Simulation summary

Compound  Symmetry  Case  Theory  Remark  Result
tetragonal Ba2BiO  #140  (100)-oriented surface  r2SCAN  on (100), with the saddle 0.32 eV below the gas  dissociative adsorption barrier of gas-phase NH3 (r2SCAN) 0.00 eV
tetragonal Y5GaTe4  #87  (001)-oriented surface  r2SCAN  on (001), with the saddle 0.05 eV below the gas  dissociative adsorption barrier of gas-phase NH3 (r2SCAN) 0.00 eV
Co2HfGa  Fm-3m  (110) surface  r2SCAN  on (110), with the saddle 0.47 eV below the gas  dissociative adsorption barrier of gas-phase NH3 (r2SCAN) 0.00 eV
tetragonal Y5GaS4  #87  (310)-oriented surface  r2SCAN  on (310), N next to Y, H to Ga and Y  dissociative adsorption barrier of gas-phase NH3 (r2SCAN) 0.01 eV; activation barrier E_a for NH3(ads) dissociation calculated with the r2SCAN functional 0.92 eV; transition-state (TS) energy for NH3 splitting at the r2SCAN level 0.01 eV; NH3 dissociated-state energy with the fragments next to each other (r2SCAN meta-GGA) -0.86 eV
rhombohedral ScTa3C4  #166  (01-18)-oriented surface  r2SCAN  on (01−18), N next to Sc, H to C and Sc  dissociative adsorption barrier of gas-phase NH3 (r2SCAN) 0.09 eV; activation barrier E_a for NH3(ads) dissociation calculated with the r2SCAN functional 1.11 eV; transition-state (TS) energy for NH3 splitting at the r2SCAN level 0.09 eV
orthorhombic UHf3C4  #65  (010)-oriented surface  r2SCAN  on the HfC side of (010), with the saddle 0.28 eV below the gas  dissociative adsorption barrier of gas-phase NH3 (r2SCAN) 0.00 eV
cubic La3Cu3Sb4  #220  (110)-oriented surface  r2SCAN  on (110), N next to Cu and La, H to La and Sb  dissociative adsorption barrier of gas-phase NH3 (r2SCAN) 0.07 eV; activation barrier E_a for NH3(ads) dissociation calculated with the r2SCAN functional 1.09 eV; transition-state (TS) energy for NH3 splitting at the r2SCAN level 0.07 eV; NH3 dissociated-state energy with the fragments next to each other (r2SCAN meta-GGA) -0.74 eV
hexagonal BaSn3  #194  (10-10)-oriented surface  r2SCAN  on (10−10), N next to Ba, H to Ba and Sn  dissociative adsorption barrier of gas-phase NH3 (r2SCAN) 1.16 eV; activation barrier E_a for NH3(ads) dissociation calculated with the r2SCAN functional 1.71 eV; transition-state (TS) energy for NH3 splitting at the r2SCAN level 1.16 eV; NH3 dissociated-state energy with the fragments next to each other (r2SCAN meta-GGA) 0.69 eV
cubic EuO  #225  (100)-oriented surface  r2SCAN  on (100), N next to Eu, H to Eu and O  dissociative adsorption barrier of gas-phase NH3 (r2SCAN) 0.03 eV; activation barrier E_a for NH3(ads) dissociation calculated with the r2SCAN functional 0.64 eV; transition-state (TS) energy for NH3 splitting at the r2SCAN level 0.03 eV
orthorhombic TaCu6Ga6  #71  (101)-oriented surface  r2SCAN  on the TaCu2Ga2 side of (101), with the saddle 0.27 eV below the gas  dissociative adsorption barrier of gas-phase NH3 (r2SCAN) 0.00 eV
tetragonal YMn2Si2  #139  (001)-oriented surface  r2SCAN  on the Y side of (001), N next to Y, H to Si and Y  dissociative adsorption barrier of gas-phase NH3 (r2SCAN) 0.06 eV; activation barrier E_a for NH3(ads) dissociation calculated with the r2SCAN functional 0.93 eV; transition-state (TS) energy for NH3 splitting at the r2SCAN level 0.06 eV; NH3 dissociated-state energy with the fragments next to each other (r2SCAN meta-GGA) -1.51 eV
orthorhombic UZr2C3  #71  (103)-oriented surface  r2SCAN  on (103), with the saddle 0.08 eV below the gas  dissociative adsorption barrier of gas-phase NH3 (r2SCAN) 0.00 eV
tetragonal Li4CaO  #139  (001)-oriented surface  r2SCAN  on the CaO side of (001), with the saddle 0.13 eV below the gas  dissociative adsorption barrier of gas-phase NH3 (r2SCAN) 0.00 eV
BaSrAs2  P-62m  (10-10) surface  r2SCAN  on (10−10), with the saddle 0.27 eV below the gas  dissociative adsorption barrier of gas-phase NH3 (r2SCAN) 0.00 eV
rhombohedral CaHf4CN4  #166  (10-110)-oriented surface  r2SCAN  on (1 0 −1 10), with the saddle 0.22 eV below the gas  dissociative adsorption barrier of gas-phase NH3 (r2SCAN) 0.00 eV
rhombohedral SrZr3C2N2  #166  (0001)-oriented surface  r2SCAN  on (0001), with the saddle 0.77 eV below the gas  dissociative adsorption barrier of gas-phase NH3 (r2SCAN) 0.00 eV
monoclinic Ba4GeO3  #11  (101)-oriented surface  r2SCAN  on (101), with the saddle 0.36 eV below the gas  dissociative adsorption barrier of gas-phase NH3 (r2SCAN) 0.00 eV